{"compound": "ZnCu4Sr2Si3", "space_group": "P-4m2", "system": "neutral Sr interstitial (Sr(i)), 30-atom cell", "method": "SG4", "near-Fermi-level density of states (DOS, window half-width ≈ 0.4 eV) [states/eV per atom]": 0.391}
{"compound": "rock salt indium(III) arsenide", "system": "Si atom occupying an As lattice site (Si(As)), 1 in 16", "method": "r2SCAN+D3(BJ)+SOC", "substitutional energy [eV]": 1.33}
{"compound": "(010) Cu2MgSiSe3Te surface", "space_group": "Cm", "system": "4.1 Å film", "method": "HISS", "calculated energy band gap [eV]": 2.90}
{"compound": "Ca8Sr4Ba", "space_group": "C2/m", "method": "r²SCAN", "bulk modulus B0 [GPa]": 14}
{"compound": "Zr2Ru12Si7", "space_group": "P-6", "system": "Na substituting for Zr (18-fold site), 1 in 4", "method": "r2SCAN+SOC", "remark": "doubtful: it includes the strain energy of another functional's geometry", "substitutional energy [eV]": 3.21}
{"compound": "In4GaPAs4", "space_group": "Cm", "system": "(010) surface, 4.2 Å film", "method": "HLE16", "ionization energy [eV]": 6.50}
{"compound": "HfNbTe4", "space_group": "P-3m1", "system": "Bi substituting for Nb, 1 in 4", "method": "HSE06+D3(BJ)", "near-Fermi-level density of states (DOS, window half-width ≈ 0.4 eV) [states/eV per atom]": 0.286}
{"compound": "Sc2Ti2Ge2N", "space_group": "I4/mmm", "system": "(100) surface, 6.0 Å film", "method": "PBEsol", "specific surface energy [J m⁻²]": 1.82}
{"compound": "Ga2Pt2FeMnTi2", "space_group": "P-4m2", "system": "Cr atom occupying a Mn lattice site (Cr(Mn)), 1 in 4", "method": "PBEsol", "lattice constant a [Å]": 4.240, "cell length c [Å]": 6.013, "average distance from the dopant site to its 8 nearest neighbors [Å]": 2.602, "relative change in mean atomic volume [%]": 0.138}
{"compound": "Ni3Ti-type Pd3Ti", "system": "Gd atom occupying a Ti lattice site (Gd(Ti)) (site 2 of 2), 1 in 12", "method": "r²SCAN", "electron spin polarization in an energy window around EF [%]": -0.45, "total magnetic moment per cell [μ_B]": 7, "maximum site-projected spin moment [μ_B]": 7.045}
{"compound": "(010) AuLiP2 surface", "space_group": "C2/m", "system": "4.8 Å film", "method": "r2SCAN+SOC", "remark": "doubtful: it includes the strain energy of another functional's geometry", "specific surface energy [J m⁻²]": 0.46}
{"compound": "Sc2Pd5Au5", "space_group": "C2/m", "method": "MS-PBEl", "near-Fermi-level density of states (DOS, window half-width ≈ 0.4 eV) [states/eV per atom]": 0.318}
{"compound": "Rh3NiZn4", "space_group": "P4/mmm", "system": "Ag substituting for Rh (8-fold site), 1 in 12", "method": "r²SCAN", "lattice constant a [Å]": 2.975, "cell length c [Å]": 11.73, "average distance from the dopant site to its 8 nearest neighbors [Å]": 2.651, "relative change in mean atomic volume [%]": 0.770}
{"compound": "ordered Ga0.25Al0.75As0.25Sb0.75", "space_group": "P3m1", "method": "LDA", "remark": "doubtful: it includes the strain energy of another functional's geometry", "formation energy from the elements [eV/atom]": -0.19}
{"compound": "(001) CdCa2Sb2 surface", "space_group": "Pnma", "system": "8.7 Å film", "method": "r2SCAN+rVV10", "EA [eV]": 2.68}
{"compound": "CdSe", "space_group": "P42/mnm", "method": "vdW-DF-cx", "formation energy from the elements [eV/atom]": -0.49, "experiment": "CdSe (α (hexagonal), P63mc): formation enthalpy = -136 kJ/mol (298 K)"}
{"compound": "PbCdSnS3", "space_group": "P3m1", "system": "(11-20) surface, 8.1 Å film", "method": "HSE06", "mean NN distance [Å]": 2.591, "film thickness (nucleus to nucleus) [Å]": 7.022, "shortest nearest-neighbor distance [Å]": 2.518}
{"compound": "Ag2Au3", "space_group": "P4/m", "system": "neutral Au vacancy (V(Au)) (next to 4 Ag and 8 Au), 30-atom cell", "method": "PBEsol", "near-Fermi-level density of states (DOS, window half-width ≈ 0.4 eV) [states/eV per atom]": 0.258}
{"compound": "(10-10) Zr6CO2 surface", "space_group": "P-31m", "system": "14.6 Å film", "method": "LDA", "near-Fermi-level density of states (DOS, window half-width ≈ 0.2 eV) [states/eV per atom]": 0.862}
{"compound": "(0001) In2Hf6N surface", "space_group": "P-3m1", "system": "5.1 Å film", "method": "r2SCAN+SOC", "vacuum work function [eV]": 4.34}
{"compound": "Ga6Sc4Y2La3", "space_group": "F222", "method": "r²SCAN", "average distance from Y to its 8 nearest neighbors [Å]": 3.077}
{"compound": "V2NAs", "space_group": "P63/mmc", "system": "(11-20) surface, 6.1 Å film", "method": "HSE06", "remark": "doubtful: it includes the strain energy of another functional's geometry", "specific surface energy [J m⁻²]": 1.48}
{"compound": "ordered YSc0.5In0.5N2", "space_group": "C2/m", "system": "neutral Y vacancy (V(Y)) (site 1 of 2), 32-atom cell, from the pure elements", "method": "r2SCAN+D3(BJ)", "defect formation enthalpy ΔHf [eV]": 9.99}
{"compound": "GaPdSc", "space_group": "P-6m2", "method": "PBEsol", "bulk modulus B0 [GPa]": 113}